First-principles data

Task: estimate the PBEsol ΔSCF on HSE06 geometries result for an O atom (bonded to 4 Zr at 2.04 to 2.30 Å; 2.4 Å from the defect's centre; 6.0 Å into the amorphous ZrO2 from the other interface) at an O vacancy (charge +1; spin moment 1 μB; 5.7 Å into the amorphous ZrO2 from the interface) in a stack of amorphous ZrO2 film on amorphous Al2O3 (remark: atoms' shifts narrowly missed their lab check; one small model of the interface).
Answer: O 1s initial-state shift with respect to the average binding energy in the interior of the amorphous ZrO2 without the defect 0.81 eV and core-hole relaxation contribution to the O 1s chemical shift vs. the defect-free a-ZrO2 interior average 0.06 eV

Task: estimate the PBEsol ΔSCF on HSE06+D3(BJ) geometries result for an O atom (bonded to 1 H at 0.96 Å and 2 Hf at 2.10 to 2.16 Å; bonded to the added H; 1.1 Å into the amorphous HfO2 from the interface) at Cl on S's site with added H (charge 0; spin moment 2 μB; 0.5 Å into the monolayer MoS2 from the interface) in a stack of single-layer MoS2 with an amorphous HfO2 overlayer (remark: atoms' shifts narrowly missed their lab check; one small model of the interface).
Answer: O 1s initial-state shift with respect to the average binding energy in the interior of the amorphous HfO2 without the defect 1.00 eV and core-hole relaxation contribution to the O 1s chemical shift vs. the defect-free a-HfO2 interior average 0.47 eV

Q: What does r2SCAN ΔSCF on r2SCAN+rVV10 geometries give for an O atom (bonded to C; accepting 3 H bonds from O) of intact adsorbed hexafluoroacetylacetone (enol) on hydroxylated hexagonal La2O3(0001), with 10.0 OH per nm² (coverage 0.83 per nm²) (remark: not checked against measurements; one of several forms of this termination; the surface is metastable, as it has a lower form; a bond of the surface opens)?
A: The initial-state part of the O 1s shift (relative to O bonded to C in gaseous Hhfac) is -3.11 eV.

Q: What does PBEsol ΔSCF on HSE06 geometries give for an O atom (bonded to 3 Si at 1.75 to 1.76 Å; 4.2 Å from the defect's centre; 3.1 Å into the amorphous SiO2 from the interface at the Si face (0001) of 4H-SiC) at an O vacancy (charge +1; spin moment 1 μB; 5.4 Å into the amorphous SiO2 from the interface at the C face (000-1) of 4H-SiC) in a stack of 4H-SiC substrate with its polar faces covered by nitrided SiO2 (remark: atoms' shifts narrowly missed their lab check; one small model of the interface; the carrier is trapped on other atoms nearby; not converged with the cell's size)?
A: The O 1s ΔBE, initial-state part (with defect minus without, same atom) is 2.60 eV.

Task: estimate the r2SCAN ΔSCF on r2SCAN+rVV10 geometries result for an O atom (in HO2; bonded to O, and to Zn of the surface; accepting an H bond from O) of reacted H2O2 (split into HO2 (on Zn) and H (on O)) on hydroxyl-terminated wurtzite ZnO(0001) with bridging OH at a surface density of 5.6 nm⁻² (areal coverage of 0.92 per square nanometer) (remark: the slab has an unscreened polarization field; the slab's own field lowers the top's lines by roughly 0.2 eV against the substrate's; other products may be lower).
Answer: O 1s XPS shift due to initial-state effects, measured from the substrate's own peak 0.66 eV

Q: What does r2SCAN ΔSCF on r2SCAN+rVV10 geometries give for an O atom (bonded to O and Ga of the surface; accepting an H bond from O) of reacted atomic O (turned into HO2 (with OH from the slab, on Ga)) on hydroxylated (010) surface of β-Ga2O3 with OH densities of 5.8 nm⁻² (terminal) and 5.8 nm⁻² (bridging) (areal coverage of 0.73 per square nanometer) (remark: its lab check passed, but had no case like this; other products may be lower)?
A: The O 1s XPS shift due to initial-state effects, measured from the substrate's own peak is 1.05 eV.

Q: What does r2SCAN ΔSCF on r2SCAN+rVV10 geometries give for an O atom (in C5MoO5; bonded to C; one of 2 alike) of reacted Mo(CO)6 (split into C5MoO5 (on Ni) and CO (on Ni)) on pristine Ni(111) (areal coverage of 1.20 per square nanometer) (remark: not checked against measurements; other products may be lower)?
A: The initial-state part of the O 1s shift (relative to O bonded to C in gaseous hexacarbonylmolybdenum, after adding the adsorbate-free surface's work function) is -0.25 eV.